Computed values

At the rev-vdW-DF2 level, the band of the bend of OH bonded to two Al (mixed with the symmetric N-C stretch of CH3 bonded to N; rock of CH3 bonded to N; the higher in wavenumber of 2 such; 2 modes per cell) at the reacting site after the step O-H* + SiMe2(NMe2)2 → O-SiMe2(NMe2)* + HNMe2 on hydroxyl-terminated α-Al2O3(0001) (15.3 μ-OH/nm²) (lateral cell size 1.4 nm²) (remark: not checked against measurements; the product may have lower forms) shows an out-of-plane IR intensity per cell of 23 km/mol. At the r²SCAN + T-matrix and Boltzmann transport level, a Pb-for-Al substitution (Pb_Al) in aluminum nitride (AlN) (charge state -1, free-carrier scattering neglected, defect concentration 1 × 10²⁰ cm⁻³) (remark: this method missed its lab check on dopants that give free carriers; the defect's scattering is probably a little low) shows an average defect scattering rate of 2 THz phonons from the force-constant difference alone of 1.4 ns⁻¹, an average defect scattering rate of 3 THz phonons from the force-constant difference alone of 13 ns⁻¹, an average defect scattering rate of 4 THz phonons from the force-constant difference alone of 130 ns⁻¹, an average defect scattering rate of 6 THz phonons from the force-constant difference alone of 150 ns⁻¹, an average defect scattering rate of 8 THz phonons from the force-constant difference alone of 110 ns⁻¹ and an average defect scattering rate of 12 THz phonons from the force-constant difference alone of 89 ns⁻¹. According to r²SCAN+rVV10, H2Se on clean Si(100)-p(2×2) with buckled dimers (coverage 0.85 per nm², reacted: split into SeH (on Si) and H (on Si), 1 Se-H bond opened) has a length of the shortest adsorbate-to-surface Se-Si bond of 2.30 angstrom and a length of the shortest adsorbate-to-surface H-Si bond of 1.49 angstrom. At the rev-vdW-DF2 level, a single boron solute atom on a substitutional site 1.2 Å below the (110) surface of rhodium (optimized geometry has B off its nominal site) shows a vertical position of B above the clean surface's outermost atoms of -0.04 angstrom, a Δr(B) relative to the lattice site of 1.17 angstrom, a B–Rh NN distance of 2.09 angstrom, a q_Bader(B) of 0.26 e and a maximum atomic displacement d_max in the host of 0.26 angstrom.